Computed values

Within PBEsol, GeSi3 [Cm, No. 8] (under uniaxial strain of +1.5% in the [100] direction) is found to have a directionally averaged hole effective mass (harmonic mean) of 0.179 m₀, a strain energy E_s of 2.188 meV/atom and a σ (uniaxial, tension positive) of 2.240 GPa.

Within r2SCAN, Pb6S5Se [P-3m1, No. 164] (remark: doubtful) is found to have a directionally averaged hole effective mass (harmonic mean) of 0.157 m₀.

Within rVV10, α-PbO [P4/nmm, No. 129] (remark: doubtful) is found to have a directionally averaged hole effective mass (harmonic mean) of 0.430 m₀.

In the lab, unstrained ZnS (phase not stated) shows a hole mass of 0.58 m_e. Within PBEsol, ZnS [P3m1] (-2.4% uniaxial strain along [0001]) is found to have a directionally averaged hole effective mass (harmonic mean) of 0.373 m₀, a strain energy E_s of 4.503 meV/atom and a σ (uniaxial, tension positive) of -2.948 GPa.

BaLa3As3S [P-6m2, No. 187] was studied in RPBE, where its directionally averaged hole effective mass (harmonic mean) equals 0.366 m₀.

Within LDA, ScYSi2O7 [C2, No. 5] (at the lattice parameters of ScInSi2O7) is found to have a directionally averaged hole effective mass (harmonic mean) of 2.857 m₀.

Within r2SCAN, ScInN2 [Cmmm, No. 65] (remark: doubtful) is found to have a directionally averaged hole effective mass (harmonic mean) of 0.679 m₀.

Within rev-vdW-DF2, SnGe3Se4 [Pm, No. 6] ((001) in-plane biaxial strain of +1.5%) is found to have a directionally averaged hole effective mass (harmonic mean) of 0.530 m₀, a strain energy E_s of 2.706 meV/atom and an avg. in-plane stress (+ = tension) of 1.194 GPa.

Within PBE, Ba3ZrTi2O9 [P-3m1, No. 164] (+4.5% [0001]/[1-100] shear strain) is found to have a directionally averaged hole effective mass (harmonic mean) of 1.183 m₀, a strain energy E_s of 8.746 meV/atom and a shear stress τ of 4.541 GPa.

Within PBE+D3(BJ), AlB5N3P3 [Cm, No. 8] ((001) in-plane biaxial strain of -1.6%) (remark: doubtful: the gap is so narrow that the bands may be inverted) is found to have a directionally averaged hole effective mass (harmonic mean) of 0.417 m₀.

perovskite RbMnF3 [Pm-3m] (+2% biaxial strain in the (001) plane, other dimensions held) was studied in PBEsol (remark: doubtful), where its directionally averaged hole effective mass (harmonic mean) equals 2.984 m₀.

Within SCAN, half-Heusler LiZnP (under uniaxial strain of +1.5% in the [110] direction) is found to have a directionally averaged hole effective mass (harmonic mean) of 0.243 m₀, a strain energy E_s of 1.443 meV/atom and a σ (uniaxial, tension positive) of 1.993 GPa.

Within PBEsol, AlIn3P4 [P-43m, No. 215] is found to have a directionally averaged hole effective mass (harmonic mean) of 0.223 m₀.

In2Al3N5 [R-3m, No. 166] ((0001)-plane biaxial strain: +2.4%, cell clamped out of plane) was studied in LDA, where its directionally averaged hole effective mass (harmonic mean) equals 0.775 m₀.

Within PBEsol, Al3NPAs [Imm2, No. 44] (remark: doubtful) is found to have a directionally averaged hole effective mass (harmonic mean) of 0.315 m₀.

Ge3Si3N8 [Pm, No. 6] ((100) in-plane biaxial strain of -1.5%) was studied in LDA (remark: doubtful), where its directionally averaged hole effective mass (harmonic mean) equals 1.614 m₀.

Within PBEsol, a 2D sheet of InS (at the lattice parameters of InSe) is found to have a directionally averaged hole effective mass (harmonic mean) of 0.529 m₀.

Within r2SCAN, Tl2LiScF6 [Fm-3m] (at 6 GPa) (remark: doubtful) is found to have a directionally averaged hole effective mass (harmonic mean) of 1.710 m₀.

HfSnSi2O8 [I-4m2, No. 119] was studied in MS2, where its directionally averaged hole effective mass (harmonic mean) equals 2.286 m₀.

Within PBEsol, Mg3Zn3S4Se2 [Cm, No. 8] is found to have a directionally averaged hole effective mass (harmonic mean) of 0.590 m₀.

SiPCl [P1, No. 1] was studied in r2SCAN+D3(BJ), where its directionally averaged hole effective mass (harmonic mean) equals 0.411 m₀.

Ba2FeNbO6 [Fm-3m] was studied in r2SCAN (remark: doubtful), where its directionally averaged hole effective mass (harmonic mean) equals 0.699 m₀.

Within PBE, Ba3Ti2SnO9 [Cmmm, No. 65] (under an applied pressure of 2.5 GPa) (remark: doubtful) is found to have a directionally averaged hole effective mass (harmonic mean) of 1.221 m₀.

Mg2Pd3O8 [P63mc] (+2.25% shear strain between [1-100] and [0001]) was studied in PBEsol (remark: doubtful: the k-points may have missed a band edge, or a crossing of bands), where its directionally averaged hole effective mass (harmonic mean) equals 4.076 m₀.

Within PBE, HfZrGe2O8 [I-4, No. 82] (ε = +1% along [110], all other strain components zero) (remark: doubtful) is found to have a directionally averaged hole effective mass (harmonic mean) of 1.477 m₀.

Au2ZnSiS4 [I-42m] was studied in PBEsol (remark: doubtful: the gap is so narrow that the bands may be inverted), where its directionally averaged hole effective mass (harmonic mean) equals 0.168 m₀.

GeTi2O6 [C222] was studied in r2SCAN, where its directionally averaged hole effective mass (harmonic mean) equals 2.328 m₀.

β-Si3N4 [P63/m] (+1.6% uniaxial strain along [0001], other dimensions held) was studied in PBE, where its directionally averaged hole effective mass (harmonic mean) equals 1.012 m₀, its strain energy E_s equals 4.261 meV/atom and its σ (uniaxial, tension positive) equals 8.022 GPa.

Within PBEsol, HfZr2O6 [P-3m1, No. 164] (under an applied pressure of 8 GPa) is found to have a directionally averaged hole effective mass (harmonic mean) of 0.700 m₀.

Ca4CBr4 [I4/mmm, No. 139] was studied in r2SCAN (remark: doubtful), where its directionally averaged hole effective mass (harmonic mean) equals 0.528 m₀.

Within PBE, BaTiO3 [C2221, No. 20] ((001) in-plane biaxial strain of +2.4%) is found to have a directionally averaged hole effective mass (harmonic mean) of 1.683 m₀.

GeSi3O8 [P3, No. 143] was studied in PBE, where its directionally averaged hole effective mass (harmonic mean) equals 1.946 m₀.